Mg2Al2ZnS6 (C2/m) by BEEF-vdW → hole eff. mass (directional harmonic avg.) 0.792 m_0
PbHfSe3 (Pm-3m) by r2SCAN meta-GGA → E_f -0.87 eV/atom
Cd3ZnTe4 (R3m, no. 160) by AM05 → mean atomic volume 33.4 Å3/atom
LiScSn2O6 (R3, no. 146) by vdW-DF → theoretical minimum direct band gap 2.111 eV
BiSbSe4 (P-1, no. 2) by rev-vdW-DF2 → electron band mass 0.15 m_0
Ca2YO3 (P-3m1, no. 164) by r2SCAN meta-GGA → ρ_calc 4.378 g/cm³, average nearest-neighbour interatomic distance 2.386 Å, unit-cell edge length a 3.372 Å, unit-cell edge length c 8.360 Å, mean bond length between the O site and its 6 nearest neighbours 2.394 Å
FeAg3 (Pm-3m, no. 221) by DFT-LDA (remark: not the ground state) → density of states within about 0.2 eV of the Fermi energy 1.766 states/eV per atom, mean magnitude of the group velocity on the Fermi surface 1.619 10⁵ m/s, spin polarisation of the electronic states near the Fermi level -84.40 %, maximum site-projected spin moment 2.720 μB
D019 Fe3Ge (P63/mmc), -2.4% biaxial strain in the (0001) plane by DFT (PBEsol) (remark: doubtful) → energy relative to the unstrained structure 19.56 meV per atom
Ca2GeSe4 (Cmmm) by mBJ → electron band mass 0.28 m_0
Na2MoF6 (P-31m, no. 162), +0.75% biaxial strain parallel to (10-10) by DFT (PBEsol) → mean atomic volume 13.7 Å3/atom
BaHfAsPO8 (Cm, no. 8), +0.8% biaxial strain parallel to (100) by HSE06 hybrid DFT → theoretical minimum direct band gap 6.496 eV, energy relative to the unstrained structure 0.725 meV per atom, avg. in-plane stress (+ = tension) 1.182 GPa
vacancy-ordered double perovskite Cs2TeI6 by N12 → E_f -0.81 eV/atom
BaP3 (P2_1/c, no. 14) by DFT (PBEsol) → electron band mass 0.68 m_0
RbAlP (C2/m, no. 12), at the lattice parameters of RbInP by DFT-LDA → theoretical band gap 0.33 eV
La2CoN3 (Immm) by HSE06 hybrid DFT → lowest q = 0 optical phonon frequency ν_opt (minus sign if imaginary) 116.8 cm⁻¹
FePdNi (C2/m, no. 12) by HSE06 hybrid DFT (remark: doubtful: it relaxed to a cell whose proportions differ from the given one's by over 8%) → net magnetization 1.53 Bohr magnetons per atom